Calculated properties

SiO2-La2O3-Sc2O3-Ta2O5 glass (molar ratio 52.9:23.5:16.2:7.4) | hybrid DFT (HSE06) (remark: a learned potential made the glass) | calculated bandgap with tail states: 5.592 eV
Si0.72Sc0.15Ti0.07Ta0.06O1.04N0.61 glass | DFT (r2SCAN) (remark: a learned potential made the glass) | calculated bandgap with tail states: 2.279 eV
Al2O3-Sc2O3-SiO2 glass (molar ratio 61.5:22:16.5) | hybrid DFT (HSE06) (remark: a learned potential made the glass) | calculated bandgap with tail states: 5.401 eV
Si0.95Ti0.05O1.66N0.23 glass | hybrid DFT (HSE06) (remark: a learned potential made the glass) | calculated bandgap with tail states: 3.914 eV